Computed values

PBEsol predicts that the band of the antisymmetric C-H stretch of CH3 bonded to N (the lower in wavenumber of 2 such; 6 modes per cell) at the reacting site after the step O-Mo(NMe2)3* → O-MoH(NMe2)2* + MeN=CH2 (earlier: Mo(NMe2)4 binds at O-H and loses NMe2 as HNMe2) on α-cristobalite SiO2(101) with 4.9 single silanols per nm² (1.6 nm² cell) (remark: not checked against measurements; the product may have lower forms; rough, from few k-points) has an infrared intensity per cell, sum of the two in-plane polarizations of 390 km/mol.